First-principles data

Q: What does LAK on r²SCAN geometries give for a Ga atom (neighbours O at 1.87, 1.87, 1.91 and 1.97 Å; nearest metal Ga at 2.69 Å; 4.82 Å from the defect) at an O vacancy holding one H (charge 0; as H on metal; the missing O was bonded to 3 Ga; nearest metals Ga at 1.5 Å, Ga at 2.9 Å, Ga at 3.1 Å, Ga at 3.2 Å and Ga at 3.3 Å) in amorphous Ga-Zn oxide (Ga:Zn = 5:1) (remark: a learned potential made the glass; this form is never the stable one in HSE06)?
A: The s-like net spin within the atom's PAW radius is 0.032 electrons, the p-orbital spin population in the atom's PAW sphere is 0.041 electrons and the l = 2 spin population in the atom's PAW augmentation sphere is 0.021 electrons.

Q: What does r²SCAN give for an H atom (neighbours Zn at 1.71 Å (which has 3 O), In at 1.98 Å (4 O); nearest O at 2.72 and 2.80 Å) at an O vacancy holding one H (charge 0; as H on metal; the missing O was bonded to 1 In, 1 Ga and 1 Zn; nearest metals Zn at 1.7 Å, Ga at 2.0 Å, In at 2.6 Å, Ga at 3.1 Å and Ga at 3.3 Å) in amorphous In-Ga-Zn oxide (In:Ga:Zn = 1:2:1) (remark: a learned potential made the glass; it may ionize in a larger cell; this form is never the stable one in HSE06)?
A: The s-like net spin within the atom's PAW radius is 0.023 electrons.